Simulation summary

Q: What does r²SCAN give for Sr2Cu4Ge3Si (space group P-4m2)?
A: The reflectance at 450 nm is 28 %, the reflectance at 550 nm is 56 %, the reflectance at 633 nm is 66 % and the reflectance at 650 nm is 68 %.

Task: estimate the r²SCAN result for NbCu (space group Cmcm).
Answer: reflectance at 450 nm 55 %, reflectance at 550 nm 58 %, reflectance at 633 nm 62 % and reflectance at 650 nm 63 %